Computed values

Mg₄Co₇P₆ (Im3̄m, #229) | r2SCAN | ε_2^inter(0.5 eV) 11 | ε_2^inter(0.75 eV) 16 | ε_2^inter(1 eV) 28 | ε_2^inter(1.25 eV) 32 | ε_2^inter(1.5 eV) 27 | ε_2^inter(2 eV) 23
Ca3Ga2Si2 (C2/m) | r2SCAN | ε_2^inter(0.5 eV) 6.7 | ε_2^inter(0.75 eV) 14 | ε_2^inter(1 eV) 15 | ε_2^inter(1.25 eV) 12 | ε_2^inter(1.5 eV) 15 | ε_2^inter(2 eV) 13
U₂PN₂ (P3̄m1, #164) | r2SCAN | ε_2^inter(0.5 eV) 29 | ε_2^inter(0.75 eV) 21 | ε_2^inter(1 eV) 13 | ε_2^inter(1.25 eV) 8.4 | ε_2^inter(1.5 eV) 5.9 | ε_2^inter(2 eV) 6.6
Y₂CuAl (Amm2, #38) | r2SCAN | ε_2^inter(3 eV) 6.9 | ε_2^inter(5 eV) 7.1